Simulation summary

We ran r2SCAN+rVV10 on intermetallic MgZrBi (#129) and found that its D_calc is 7.44 g/cm^3, its crystal binding energy relative to isolated atoms is 3.90 eV atom⁻¹ and its density of states at the Fermi level is 0.235 per eV per atom. When a (101)-oriented surface of CaSiAs2 (#122) is calculated with r2SCAN meta-GGA (remark: perhaps lowered by a distortion), the specific surface energy is 0.74 J m⁻². When Ra(NO3)2 (#205) is calculated with HSE06 hybrid DFT, the theoretical band gap is 5.66 eV. When the cesium titanium rhenium nitride CsTiReN4 (#166) is calculated with r2SCAN+rVV10, the shear elastic modulus is 25 GPa and the Young's modulus (Y) is 64 GPa. We ran r2SCAN meta-GGA on the scandium tantalum carbide ScTa5C6 (#12) and found that its ΔH_f is -0.78 eV atom⁻¹. We ran r2SCAN meta-GGA on the niobium nitride Nb5N6 (#193) and found that its B_0 is 288 GPa. When a (001)-oriented surface of lithium copper niobium sulfide LiCu5Nb2S8 (#119) is calculated with r2SCAN meta-GGA, the specific surface energy is 0.38 J m⁻². We ran HSE06 hybrid DFT on Ba7SiO4(BO3)3Br (#186) and found that its theoretical band gap is 5.71 eV.